formula & symmetry & system & theory & result \\
\hline
WPt6Ag & P4/mmm, tetragonal & - & DFT-r2SCAN & near-Fermi-level density of states (DOS, window half-width ≈ 0.4 eV) 0.650 states/eV per atom \\
Ta8GeS15 & R3m, rhombohedral & - & DFT-HSE06 & near-Fermi-level density of states (DOS, window half-width ≈ 0.4 eV) 0.350 states/eV per atom \\
B2 ruthenium monoaluminide & Pm-3m, cubic & Pd dopant on an Al site, 1 out of 16 & MS0 & near-Fermi-level density of states (DOS, window half-width ≈ 0.4 eV) 0.750 states/eV per atom \\
copper(II) aluminate & Fddd, orthorhombic & Ge dopant on a Cu site, 1 out of 4 & optB88-vdW & near-Fermi-level density of states (DOS, window half-width ≈ 0.4 eV) 0.405 states/eV per atom; near-EF spin polarization -43.66 %; total spin moment ms of the cell 1 μB; maximum local spin moment 0.295 μB \\
Mo5B3 & Fmmm & S substituting for B (10-fold site), 1 in 12 & SG4 & near-Fermi-level density of states (DOS, window half-width ≈ 0.4 eV) 0.552 states/eV per atom \\
SrCa8Mg4 & C2/m & Ta substituting for Ca (14-fold site), 1 in 16 & DFT (LDA) & near-Fermi-level density of states (DOS, window half-width ≈ 0.4 eV) 1.148 states/eV per atom \\
W3Mo3Al2 & Pmm2, orthorhombic & Si dopant on an Al site (site 1 of 2), 1 out of 8 & DFT-r2SCAN & near-Fermi-level density of states (DOS, window half-width ≈ 0.4 eV) 0.414 states/eV per atom \\
V3W & Fm-3m, cubic & - & DFT-r2SCAN & near-Fermi-level density of states (DOS, window half-width ≈ 0.4 eV) 1.330 states/eV per atom \\